| formula | system | functional | change in supercell dipole along the outward surface normal, from the pre-reaction surface to the post-reaction surface free of gaseous products [e Å] |
|---|---|---|---|
| (100) silicon with a 2×1 dimer reconstruction and every dimer atom singly F-terminated | etch step (*Ge)(*Si)(*SiF)SiF + F2(g) → (*Ge)(*SiF)SiF2 + *SiF (F2 breaking the Si-Si back bond; Ge in place of one of the site's Si neighbours), lateral cell size: 1.18 nm² | r²SCAN+rVV10 | -0.06 |